Computed values

Q: What does PBEsol give for HfGe2WO8 (space group #35)?
A: The formation enthalpy is -2.2 eV atom⁻¹.

Q: What does r2SCAN+D4 give for CsTe2O6 (space group Fd-3m)?
A: The formation enthalpy is -1.3 eV atom⁻¹.

Q: What does PBE give for Na2SnCSiO7 (space group #11) (remark: doubtful: it includes the strain energy of another functional's geometry)?
A: The formation enthalpy is -1.9 eV atom⁻¹.

Q: What does PBE give for Cd2SSe (space group R3m) (R3m order with 12% unlike pairs)?
A: The formation enthalpy is -0.6 eV atom⁻¹.

Q: What does MACE-MPA-0 (machine-learned potential) give for CaLa2NbO6 (space group P21/c)?
A: The formation enthalpy is -3.2 eV atom⁻¹.

Task: estimate the PBE result for the tantalum vanadium telluride Ta3VTe8 (space group #156) (remark: doubtful: it includes the strain energy of another functional's geometry).
Answer: formation enthalpy -0.3 eV atom⁻¹

Task: estimate the PBE+D3(BJ) result for VWS2Se2 (space group P3m1).
Answer: formation enthalpy -0.8 eV atom⁻¹

Task: estimate the PBE result for CuGaW2O8 (space group P2).
Answer: formation enthalpy -1.8 eV atom⁻¹

Measurements on FeCl2 (lawrencite, R-3m) find a formation enthalpy of -341.8 kJ/mol (298 K).
Task: estimate the PET-OMat-S (machine-learned potential) result for FeCl2 (space group Fm-3m) (remark: not the ground state; doubtful: it includes the strain energy of another functional's geometry).
Answer: formation enthalpy -0.5 eV atom⁻¹

Task: estimate the PBEsol result for the gold indium scandium fluoride Au2InScF6 (space group #225).
Answer: formation enthalpy -1.9 eV atom⁻¹

Task: estimate the PBEsol result for Pb2Cd4Se3Te3 (space group P3m1).
Answer: formation enthalpy -0.3 eV atom⁻¹

Task: estimate the PBEsol result for ordered Zr0.25Ti0.75Si2 (space group #25).
Answer: formation enthalpy -0.7 eV atom⁻¹